First-principles data

glassy Ga2O3, Ga atom (bonded to 5 O and 1 H; to 5 O without the defect; 1.74 Å from the defect) at an O vacancy holding one H (charge +1; as H on metal; the missing O was bonded to 3 Ga; nearest metals Ga at 1.7 Å, Ga at 1.9 Å, Ga at 2.1 Å, Ga at 3.3 Å and Ga at 3.4 Å) | r2SCAN meta-GGA (remark: not checked against measurements; a learned potential made the glass; without the cell's charged background, about 0.2 eV higher per unit of positive charge; with the core hole its sign may differ) | initial-state chemical shift of the Ga 1s binding energy from its mean in the defect-free film 0.36 eV | Ga 1s binding energy shift in the initial-state approximation, relative to the same atom without the defect 0.06 eV
tetragonal germanium oxide, fluorine substitutional on oxygen, charge +1, no free-carrier scattering, 1e20 defects/cm³ | PBEsol (partly with r2SCAN force constants) + T-matrix and Boltzmann transport (remark: the same calculation in r2SCAN missed its lab check on dopants that give free carriers; the defect's scattering is probably a little low) | mean defect-induced phonon scattering rate at 1.5 THz 0.13 ns⁻¹ | mean defect-induced phonon scattering rate at 2 THz 0.45 ns⁻¹ | mean defect-induced phonon scattering rate at 3 THz 3.1 ns⁻¹ | mean defect-induced phonon scattering rate at 4 THz 15 ns⁻¹ | mean defect-induced phonon scattering rate at 6 THz 32 ns⁻¹ | mean defect-induced phonon scattering rate at 8 THz 54 ns⁻¹